{"formula": "hydroxylated α-Al2O3(0001), with 15.3 bridging OH per nm²", "case": "ordered monolayer of the aminosilane C10H17NSi (O-H* + R-SiMe2(NMe2) → O-SiMe2R* + HNMe2, R = phenyl), 2.04 molecules per nm², 2 per cell", "xc": "rev-vdW-DF2", "remark": "this kind of calculation missed its lab check; such tilts were far too large", "avg. tail tilt vs. surface normal [degrees]": 51.5}
{"formula": "clean (001) surface of monoclinic HfO2", "case": "ordered monolayer of the carboxylic acid C11H5F17O2 (R-COOH → RCOO* + H*, R = 1H,1H,2H,2H-perfluorodecyl, H* on a surface anion), packing density 2.53 molecules/nm², 2 per supercell", "xc": "rev-vdW-DF2", "remark": "this kind of calculation missed its lab check; such tilts were far too large; includes a rearrangement of the surface", "avg. tail tilt vs. surface normal [degrees]": 47.5}
{"formula": "bare Ru(0001) surface", "case": "ordered monolayer of the carboxylic acid C13H10O2 (R-COOH → RCOO* + ½ H2, R = biphenyl-4-yl), packing density 4.54 molecules/nm², 2 per supercell", "xc": "rev-vdW-DF2", "remark": "this kind of calculation missed its lab check; such tilts were far too large", "avg. tail tilt vs. surface normal [degrees]": 2.5}
{"formula": "unmodified TiN (100) surface", "case": "ordered monolayer of the phosphonic acid C12H27O3P (R-PO(OH)2 → RPO3H* + ½ H2, R = dodecyl), packing density 4.48 molecules/nm², 2 per supercell", "xc": "rev-vdW-DF2", "remark": "this kind of calculation missed its lab check; such tilts were far too large", "avg. tail tilt vs. surface normal [degrees]": 39.5}
{"formula": "bare Cu(111) surface", "case": "ordered monolayer of the phosphonic acid C18H39O3P (R-PO(OH)2 → RPO3* + H2, R = octadecyl), packing density 5.21 molecules/nm², 2 per supercell", "xc": "rev-vdW-DF2", "remark": "this kind of calculation missed its lab check; such tilts were far too large; includes a rearrangement of the surface", "avg. tail tilt vs. surface normal [degrees]": 25.5}
{"formula": "bare W(110) surface", "case": "ordered monolayer of the carboxylic acid C12H24O2 (R-COOH → RCOO* + ½ H2, R = undecyl), packing density 4.04 molecules/nm², 2 per supercell", "xc": "rev-vdW-DF2", "remark": "this kind of calculation missed its lab check; such tilts were far too large", "avg. tail tilt vs. surface normal [degrees]": 45}
{"formula": "α-quartz SiO2(0001) surface with a geminal silanol density of 9.7 nm⁻²", "case": "ordered monolayer of the aminosilane C15H35NOSi (O-H* + R-SiMe2(NMe2) → O-SiMe2R* + HNMe2, R = 11-hydroxyundecyl), packing density 1.95 molecules/nm², 2 per supercell", "xc": "rev-vdW-DF2", "remark": "this kind of calculation missed its lab check; such tilts were far too large", "avg. tail tilt vs. surface normal [degrees]": 66}
{"formula": "unmodified Cu2O (111) surface", "case": "ordered monolayer of the carboxylic acid C5H10O2 (R-COOH → RCOO* + H*, R = butyl, H* on a surface anion), packing density 4.84 molecules/nm², 3 per supercell", "xc": "rev-vdW-DF2", "remark": "this kind of calculation missed its lab check; such tilts were far too large; a non-stoichiometric surface may be more stable; not every molecule is bonded to the surface; protons moved, so the layer isn't quite the equation's product; includes a rearrangement of the surface", "avg. tail tilt vs. surface normal [degrees]": 20.3}
{"formula": "bare Mo(110) surface", "case": "ordered monolayer of the carboxylic acid C13H23F3O2 (R-COOH → RCOO* + ½ H2, R = 12,12,12-trifluorododecyl), packing density 4.09 molecules/nm², 2 per supercell", "xc": "rev-vdW-DF2", "remark": "this kind of calculation missed its lab check; such tilts were far too large; a carboxylate has bent over, and binds through its carbon too", "avg. tail tilt vs. surface normal [degrees]": 44.5}